Simulation summary

G0W0@r2SCAN, with spin-orbit coupling where it matters, averaged at 300 K, over all directions predicts that BaN8Si6 [Imm2] (start: r²SCAN, carriers: electrons) has a mean effective mass of conduction electrons from one-shot GW of 1.28 m_e.

G0W0@r2SCAN, with spin-orbit coupling where it matters, averaged at 300 K predicts that BaS2Zn [Pnma] (start: r²SCAN, carriers: electrons) has a mean effective mass of conduction electrons from one-shot GW of 0.50 m_e.

G0W0@r2SCAN, with spin-orbit coupling where it matters, averaged at 300 K, over all directions predicts that Al6O13Sr4 [I-43m] (start: r²SCAN, carriers: electrons) has a mean effective mass of conduction electrons from one-shot GW of 0.41 m_e.

G0W0@r2SCAN, with spin-orbit coupling where it matters, averaged at 300 K, over all directions predicts that Te3Y2 [Fddd] (start: r²SCAN, carriers: electrons) has a mean effective mass of conduction electrons from one-shot GW of 0.35 m_e.